Simulation summary

Crystal, Symmetry, Functional, Remark, Result, experiment
In4Bi3(171), "Cmcm, no. 63", r²SCAN+rVV10, perhaps lowered by a distortion, surface energy γ 0.50 J/m2, -
CoO(OH), "R3m, no. 160", r2SCAN, -, ρ_calc 4.97 g/cm³; decomposition energy (negative if stable) -26 meV per atom; cohesive energy 4.43 eV atom⁻¹, CoO(OH) (R-3m): density = 4.6 g/cm³
KNa5AlAs3, "P-1, no. 2", "r²SCAN, from the elastic constants", -, compressional wave speed in the polycrystal 4.19 km/s; polycrystalline transverse sound velocity 2.47 km/s; elastic Debye temperature 276 K, -
rhombohedral Cr2S3, -, r2SCAN, -, average volume per atom 17.2 Å3/atom, -